Computed values

[r2SCAN+rVV10] SrGe5(P2Se6)3 (space group Pc): ρ = 4.45 g/cm³, energy above the lowest-energy combination of other phases = 45 meV atom⁻¹, cohesive energy = 3.40 eV per atom
[DD-RSH-CAM with spin-orbit coupling] MgGa2O4 (space group P4122): theoretical bandgap = 6.3 eV
[r2SCAN] germanium(IV) oxide (101) surface (space group P2/m) (remark: may be polar): surface energy = 1.1 J/m2
[r2SCAN] MgBe2Ti4N6 (space group P3m1): mean atomic volume = 9 Å³/atom
[r2SCAN+U] WMoO6 (space group P-1), (001) surface: surface energy = 0.3 J/m2
[r2SCAN] CaTh3C6 (space group R3c): B0 = 102 GPa
[perturbation theory (r2SCAN)] Tl3InTeSe3 (space group Cm), temperature: 600, bands: hse06, carriers: electrons, doping: 19: clamped-ion permittivity ε∞ used for AMSET transport calculations = 10.4
[r2SCAN+rVV10] CuBe2GaTe4 (102) surface (space group I-4): surface energy = 0.6 J/m2
[HSE06] HgAl2GeAs4 (space group I-42m): theoretical Eg^dir = 1.25 eV
[r2SCAN] BeO (space group F-43m), temperature: 300, grain: 20: phonon thermal conductivity along the c axis at room temperature from r2SCAN Boltzmann transport calculations = 458.46 W/m·K; vs measured: BeO (P63mc): thermal conductivity = 2.1 W/(cm K) (density 2.8 g/cm3)
[r2SCAN] LaBiO4 (space group C2/c), (22-1) surface: surface energy = 0.8 J/m2
[r2SCAN] W3B5 (space group P-62m): theoretical bandgap = 0.0 eV